DFT results

Task: estimate the GGA-PBEsol result for the (0001) face of Ag3ZnIn3 (space group No. 194) (4.5 Å film).
Answer: theoretical energy gap 0.0 eV

Task: estimate the HSE06+D3(BJ) result for ordered MoSSe0.5Te0.5 (space group No. 6).
Answer: theoretical energy gap 1.2 eV

Q: What does PBEsol+DMFT give for FeCoNi10 (space group No. 12)?
A: The theoretical energy gap is 0.0 eV.

Q: What does HSEsol give for BaPd2Al5 (space group No. 71)?
A: The theoretical energy gap is 0.0 eV.

Task: estimate the HISS result for the (11-20) surface of Mg2ScPd2 (space group P-3m1) (9.0 Å film).
Answer: theoretical energy gap 0.0 eV

Task: estimate the HSE06 hybrid DFT result for a slab cut parallel to the (101) plane of Sc5Pd4Al (about 10 Å thick ({510} on the underlying cubic axes)).
Answer: theoretical energy gap 0.0 eV

Q: What does HISS give for the (11-20) face of HgZn2S3 (space group No. 156) (5.8 Å film)?
A: The theoretical energy gap is 3.2 eV.

Q: What does GGA-PBEsol give for the (010) face of SrTlO2Br (space group No. 11) (8.7 Å film)?
A: The theoretical energy gap is 2.0 eV.

Task: estimate the HSE06 hybrid DFT result for a slab cut parallel to the (100) plane of Co3Pt2Ni4 (about 11 Å thick (on the ordered crystal's own axes), with Cu for the outermost Ni).
Answer: theoretical energy gap 0.0 eV

Q: What does HISS give for Ni3Ge (space group No. 139)?
A: The theoretical energy gap is 0.0 eV.

Q: What does HSE06 hybrid DFT give for Ti3TaRu4 (space group No. 123)?
A: The theoretical energy gap is 0.0 eV.

Q: What does GGA-PBEsol give for SrPb2SnO (space group P4/mmm)?
A: The theoretical energy gap is 0.0 eV.

Q: What does OFR2 give for Nb3MoCu2Al6 (space group No. 156)?
A: The theoretical energy gap is 0.0 eV.

Task: estimate the rSCAN result for BaTa2Se6 (space group No. 12).
Answer: theoretical energy gap 1.0 eV

Task: estimate the r2SCANh result for ordered Hg0.4Mg0.6S0.2Te0.4Se0.4 (space group No. 6).
Answer: theoretical energy gap 0.7 eV

Task: estimate the HISS result for the (010) face of LaCoN3 (space group No. 12) (4.0 Å film).
Answer: theoretical energy gap 1.8 eV

Q: What does HSE06 hybrid DFT give for the (111) face of Y3Al (space group No. 221) (10.9 Å film)?
A: The theoretical energy gap is 0.0 eV.

Task: estimate the HSE12s result for the (10-10) surface of NaTl2CrCl6 (space group P-3m1) (6.0 Å film).
Answer: theoretical energy gap 4.1 eV

Task: estimate the HSE03 result for the (001) face of Rh2ZnIn5 (space group No. 84) (10.7 Å film).
Answer: theoretical energy gap 0.0 eV

Task: estimate the HSE06 hybrid DFT result for the (11-20) face of CaZrNi2Sb2 (space group No. 160) (8.7 Å film).
Answer: theoretical energy gap 0.7 eV

Q: What does HSE06 hybrid DFT give for CsNa2AgO2 (space group Fmmm)?
A: The theoretical energy gap is 3.2 eV.

Q: What does HSE03 give for the (100) surface of RaMnSbF (space group P4/nmm) (6.7 Å film) (remark: not the ground state)?
A: The theoretical energy gap is 0.0 eV.

Q: What does HSE06 hybrid DFT give for the (110) face of Rh2Pt3 (space group No. 139) (5.8 Å film)?
A: The theoretical energy gap is 0.0 eV.

Task: estimate the r2SCAN meta-GGA result for the (110) surface of Heusler MnRu2Ga (space group Fm-3m) (4.2 Å film) (remark: not the ground state; doubtful).
Answer: theoretical energy gap 0.0 eV